DFT results

EtSH adsorbed on bare amorphous HfO2, coverage 0.84 per nm², intact by r2SCAN+rVV10 (remark: one small patch, and a learned potential made the glass; at best metastable, as a reacted form is lower in r2SCAN+rVV10) → E$_{def}$(surface) 0.30 eV, adsorbate strain energy (distortion/interaction analysis) 0.10 eV, adsorbate-slab interaction energy, excluding deformation energies -1.95 eV, change in nonlocal dispersion energy on adsorption -0.36 eV
W(CO)6 adsorbed on α-cristobalite SiO2(101) with 4.9 Si-CH3 per nm², coverage 0.61 per nm², intact by r2SCAN+rVV10 → E$_{def}$(surface) 0.05 eV, adsorbate strain energy (distortion/interaction analysis) 0.01 eV, adsorbate-slab interaction energy, excluding deformation energies -0.45 eV, change in nonlocal dispersion energy on adsorption -0.38 eV
EtCOOH adsorbed on Si(111), with one H on each top Si atom, intact molecule, surface coverage 0.87 nm^-2 by r2SCAN+rVV10 → E$_{def}$(surface) 0.01 eV, adsorbate strain energy (distortion/interaction analysis) 0.00 eV, adsorbate-slab interaction energy, excluding deformation energies -0.28 eV, change in nonlocal dispersion energy on adsorption -0.19 eV
WCl5 adsorbed on GaN(0001), with NH2 on three in four of the top Ga atoms and NH3 on the rest, coverage 0.95 per nm², intact by r2SCAN+rVV10 (remark: the slab has an unscreened polarization field; a bond of the surface opens) → E$_{def}$(surface) 3.12 eV, adsorbate strain energy (distortion/interaction analysis) 2.02 eV, adsorbate-slab interaction energy, excluding deformation energies -6.14 eV, change in nonlocal dispersion energy on adsorption -0.57 eV, ΔZPE_ads 0.03 eV, highest harmonic wavenumber of the adsorbate 362 1/cm